{"compound": "a-SiO2 with an OH site density of 4.1 sites/nm²", "system": "bis(ethylcyclopentadienyl)ruthenium adsorbed on a full inhibitor layer of octylphosphonic acid (bound by OctPO3H2 + OH* → PC8H18O3* + H2O; 4.1 per nm²), supercell area 1.45 nm², p_gas = 10 Pa", "method": "transition-state theory on r2SCAN+rVV10", "remark": "not checked against measurements; one patch of a glass that a learned potential made; the slab has a lower form; with estimated vibrations", "log10 of the equilibrium site occupancy (fraction of sites) by the intact molecule at 250 °C, neglecting reactions": -9.2}
{"compound": "bare W(110)", "system": "(cyclopentadienyl)trimethoxohafnium adsorbed on a full inhibitor layer of aniline (bound by aniline → C6H6N* + ½ H2; 2.7 per nm²), 1.48 nm² cell, gas at 10 Pa", "method": "transition-state theory on rev-vdW-DF2//r2SCAN+rVV10", "remark": "not checked against measurements; with estimated vibrations", "log10 of the equilibrium site occupancy (fraction of sites) by the intact molecule at 250 °C, neglecting reactions": -8.1}